{"compound": "pre-reaction complex of the gas-phase silylation CuI + SiH2Cl2 → Cu(SiHCl2) + HI", "system": "spin-zero state", "method": "ωB97M-V//ωB97X-D3(BJ)", "remark": "not checked against measurements", "H − H(separated reactants) at 298 K [kJ mol⁻¹]": -71.8}
{"compound": "initial complex of MoH2(O)Cl2 with BH3 on the gas-phase ligand-exchange pathway to MoH3(O)Cl + BH2Cl", "system": "spin-zero state", "method": "r2SCAN-D4//ωB97X-D3(BJ)", "remark": "not checked against measurements", "H − H(separated reactants) at 298 K [kJ mol⁻¹]": -84.7}
{"compound": "the reactant complex of the gas-phase ligand exchange TiHF3 + AlH3 → TiH2F2 + AlH2F", "system": "singlet", "method": "PBE0-D3(BJ)//ωB97X-D3(BJ)", "remark": "not checked against measurements", "H − H(separated reactants) at 298 K [kJ mol⁻¹]": -101.0}
{"compound": "encounter complex of Pt(CH3)2(CO) and H2O en route to the oxidative-addition product PtH(CH3)2(OH)(CO) in the gas phase", "system": "spin-zero state", "method": "PW6B95-D3(BJ)//ωB97X-D3(BJ)", "remark": "not checked against measurements", "H − H(separated reactants) at 298 K [kJ mol⁻¹]": -54.9}
{"compound": "initial complex of SnH2(CH3)2 with BH3 on the gas-phase ligand-exchange pathway to SnH3(CH3) + BH2CH3", "system": "spin-zero state", "method": "ωB97M-V//ωB97X-D3(BJ)", "remark": "not checked against measurements", "H − H(separated reactants) at 298 K [kJ mol⁻¹]": -65.5}
{"compound": "gas-phase AlHCl2 + SiH4 ligand-exchange product complex before dissociation into AlH2Cl and SiH3Cl", "system": "spin-zero state", "method": "PW6B95-D3(BJ)//ωB97X-D3(BJ)", "remark": "not checked against measurements", "H − H(separated reactants) at 298 K [kJ mol⁻¹]": 32.1}
{"compound": "reactant complex of the gas-phase reaction Hf(N(CH3)2)3Cp + Si(NH2)4 → Hf(N(CH3)2)2(NH2)Cp + Si(NH2)3(N(CH3)2)", "system": "singlet; second reactant: a molecular model of an amino group; surface modeled: silicon nitride", "method": "r2SCAN-D4//ωB97X-D3(BJ)", "remark": "not checked against measurements", "H − H(separated reactants) at 298 K [kJ mol⁻¹]": -26.7}
{"compound": "reactant complex (RC) of the protolysis BBr3(g) + PH3(g) → BBr2PH2(g) + HBr(g)", "system": "spin-zero state", "method": "PW6B95-D3(BJ)//ωB97X-D3(BJ)", "remark": "not checked against measurements", "H − H(separated reactants) at 298 K [kJ mol⁻¹]": -44.3}
{"compound": "reactant complex of the gas-phase ligand exchange SiF4 + Si(CH3)3(N(CH3)2) → SiF3N(CH3)2 + SiF(CH3)3", "system": "spin-zero state", "method": "PBE0-D3(BJ)//ωB97X-D3(BJ)", "remark": "not checked against measurements", "H − H(separated reactants) at 298 K [kJ mol⁻¹]": -27.0}
{"compound": "initial complex of SiH2Br2 with AlH3 on the gas-phase ligand-exchange pathway to SiH3Br + AlH2Br", "system": "spin-zero state", "method": "PBE0-D3(BJ)//ωB97X-D3(BJ)", "remark": "not checked against measurements", "H − H(separated reactants) at 298 K [kJ mol⁻¹]": -39.8}
{"compound": "reactant complex of the gas-phase ligand exchange NbH3Cp2 + Zn(C2H5)2 → NbH2(C2H5)Cp2 + ZnH(C2H5)", "system": "spin-zero state", "method": "PW6B95-D3(BJ)//ωB97X-D3(BJ)", "remark": "not checked against measurements", "H − H(separated reactants) at 298 K [kJ mol⁻¹]": -47.8}
{"compound": "the product complex of the gas-phase protolysis Ta((CH3)3CN)(N(CH3)2)3 + HCOOH → Ta((CH3)3CN)(N(CH3)2)2(HCOO) + HN(CH3)2", "system": "singlet", "method": "r2SCAN-D4//ωB97X-D3(BJ)", "remark": "not checked against measurements", "H − H(separated reactants) at 298 K [kJ mol⁻¹]": -159.6}
{"compound": "the product complex of the gas-phase ligand exchange BBr2CH3 + Al(CH3)3 → BBr(CH3)2 + Al(CH3)2Br", "system": "singlet", "method": "ωB97M-V//ωB97X-D3(BJ)", "remark": "not checked against measurements", "H − H(separated reactants) at 298 K [kJ mol⁻¹]": -164.6}
{"compound": "reactant complex (RC) of the protolysis MoO(CH3O)Cl3(g) + CH3OH(g) → MoO(CH3O)2Cl2(g) + HCl(g)", "system": "spin-zero state", "method": "ωB97M-V//ωB97X-D3(BJ)", "remark": "not checked against measurements", "H − H(separated reactants) at 298 K [kJ mol⁻¹]": -66.5}
{"compound": "gas-phase ligand-exchange intermediate (reactants ZrF4 + SiH2Cl2, products ZrHF3 + SiHCl2F)", "system": "on the singlet surface, new bonds made with the old ones still present", "method": "PW6B95-D3(BJ)//ωB97X-D3(BJ)", "remark": "not checked against measurements", "H − H(separated reactants) at 298 K [kJ mol⁻¹]": 59.6}
{"compound": "initial complex of Mo(CH2CHCH2)4 with AlCl3 on the gas-phase ligand-exchange pathway to Mo(CH2CHCH2)3Cl + Al(CH2CHCH2)Cl2", "system": "spin-zero state", "method": "ωB97M-V//ωB97X-D3(BJ)", "remark": "not checked against measurements", "H − H(separated reactants) at 298 K [kJ mol⁻¹]": -75.8}